{"formula": "iron pernitride", "sg": "#58", "xc": "r2SCAN", "remark": "without LO-TO splitting", "maximum zone-center phonon frequency (no LO-TO splitting) [cm^-1]": 1046}